DFT results

Task: estimate the DFT (PBE) result for trigonal ordered Mg0.5Zn0.5O [P3m1, no. 156] ((10-10) plane strained biaxially by -2%).
Answer: static permittivity 7.7

Task: estimate the DFT (PBEsol) result for GeSiO4 [P2] (-0.5% uniaxial strain along [001]).
Answer: static permittivity 5.6

Q: What does DFT (PBEsol) give for carobbiite (KF) (uniaxial strain ε = -1% along [001])?
A: The static permittivity is 5.9.
Measurements on unstrained KF (NaCl type, Fm-3m) find a static permittivity of 5.5 (infrared reflectivity oscillator fit).

Q: What does DFT (PBEsol) give for rhombohedral SnHfZn2O6 [R3, no. 146] (at 16 GPa)?
A: The static permittivity is 16.8.

Q: What does DFT (PBE) give for MgO (-2.4% (001) biaxial strain, out-of-plane dimension fixed)?
A: The static permittivity is 9.5.
Experimentally, unstrained MgO (Fm-3m) has a static permittivity of 9.8 (at 10 GHz).

Q: What does DFT (PBE) give for cotunnite HfO2 (at 3 GPa)?
A: The static permittivity is 26.9.
In the lab, HfO2 (phase not stated) at ambient pressure shows a static permittivity of 25 (bulk value).

Q: What does DFT (PBEsol) give for orthorhombic AlYO3 [Imma, no. 74] (uniaxial strain ε = -0.75% along [001])?
A: The static permittivity is 23.3.
When unstrained AlYO3 (phase not stated) is measured, the static permittivity is 16 (77 K, at 10 GHz).

Task: estimate the DFT (PBE) result for ZrSiO4 [I-4m2].
Answer: static permittivity 35.9
In experiments on ZrSiO4 (tetragonal, I41/amd), the static permittivity is 12.

Task: estimate the DFT (PBEsol) result for rhombohedral ordered Mg0.5Cd0.5Te [R3m, no. 160] (remark: doubtful).
Answer: static permittivity 9.6

Task: estimate the DFT (PBEsol) result for α-MgSO4.
Answer: static permittivity 5.7
Measurements on MgSO4 (phase not stated) find a static permittivity of 8.2 (298 K).

Task: estimate the DFT (PBEsol) result for orthorhombic BaS2 [Cmcm, no. 63].
Answer: static permittivity 10.1

Task: estimate the PBE+U result for trigonal ordered Mg0.5Cd0.25Zn0.25O [P3m1, no. 156] (at 3 GPa) (remark: doubtful).
Answer: static permittivity 7.9